Simulation summary

reaction HfHCp(NH)Cl* → HfHCp(NH)* + Cl* on Hf/N-terminated HfN(100) by rev-vdW-DF2 => Hf-Cl bond length in the transition state (breaking bond) 3.39 Å, TS imaginary mode frequency with a frozen slab (absolute value) 41 cm^-1, net Bader charge of the adsorbate at the transition state -1.11 e, ZPE correction to the forward barrier -0.01 eV